rev-vdW-DF2//r2SCAN+rVV10 run on amorphous SiO2 with 4.1 OH per nm², reaction C7H18NO2Si* + H* → C3H9N + C4H10O2Si* at a full inhibitor layer of (3-aminopropyl)triethoxysilane (bound by APTES + H* → SiC7H18NO2* + C2H6O; 1.4 per nm²), 1.45 nm² cell (remark: r2SCAN+rVV10 missed its lab check on layers' densities and losses; a higher saddle may lie on the way; one patch of a glass that a learned potential made; the saddle covers only part of the step; the slab has a lower form) finished: activation barrier = 2.51 eV